Simulation summary

Q: What does HSE06 hybrid DFT give for La1 Mn12 (I4/mmm) (remark: doubtful: it includes the strain energy of another functional's geometry)?
A: The E_f is 0.46 eV per atom.

Q: What does SevenNet-l3i5 (machine-learned potential) give for HfZrCo4 (F-43m)?
A: The isotropic shear modulus μ (Hill approximation) is 51.74 GPa, the VRH Young's modulus is 142.1 GPa, the c11 is 236.5 GPa, the c12 is 161.5 GPa, the c44 is 64.16 GPa and the polycrystalline Poisson's ratio ν (Hill average) is 0.373.

Q: What does SCAN+rVV10 give for Al5 Pt2 Ta1 (I4/mmm) (remark: doubtful: it includes the strain energy of another functional's geometry)?
A: The E_f is -0.71 eV per atom.

Task: estimate the DFT (PBEsol) result for HfTa2AlC4 (P1) (P1 order with 50% unlike pairs).
Answer: atomic volume 11.0 Å³ per atom

Q: What does DFT (PBEsol) give for Ni4 Zr3 (I4/mmm)?
A: The lowest zone-center optical phonon frequency (negative if imaginary) is 66.31 1/cm.

Q: What does MACE-MPA-0 (machine-learned potential) give for Co1 Fe4 Ni3 (R3m)?
A: The c44 is 43.09 GPa, the polycrystalline Poisson's ratio ν (Hill average) is 0.367, the longitudinal wave speed cL in a polycrystal is 5.172 km/s, the polycrystalline shear wave velocity is 2.368 km/s and the Debye temperature derived from elastic moduli is 351.1 K.

Task: estimate the PBEsol+DMFT result for Hf2Ti3Fe (R-3m).
Answer: largest long-lived d-shell local moment in the paramagnetic state 0.138 μB, largest instantaneous d-electron local moment 1.728 μB and m*/m_band 1.123

Task: estimate the r2SCAN+rVV10 result for F3 H3 Mo1 (R3m) (under an applied pressure of 8 GPa).
Answer: hole effective mass (harmonic mean over directions) 1.554 m₀

Q: What does r2SCAN meta-GGA give for Al1 La1 Ni1 (P-62m) (+1.6% biaxial strain parallel to (0001))?
A: The unit cell dimension a is 7.232 Å, the unit cell dimension c is 4.037 Å, the D_calc is 6.119 g cm⁻³, the mean nearest-neighbor separation is 2.773 Å, the minimum first-shell distance around La is 2.956 Å and the maximum distance from La to its first-shell neighbors is 3.740 Å.

Task: estimate the r2SCAN meta-GGA result for C2 Hf4 In1 Sb1 (P-6m2) (under an applied pressure of 7.5 GPa).
Answer: atomic volume 16.6 Å³ per atom

Task: estimate the HSE06 hybrid DFT result for Cd8 Mg2 S1 Se1 Te8 (P1).
Answer: calculated band-gap energy 1.70 eV

Task: estimate the MS-B86bl result for Cu1 Mn1 Si4 Y2 (Amm2) (using the La2MnCuSi4 cell parameters).
Answer: net spin moment 0.31 Bohr magnetons per atom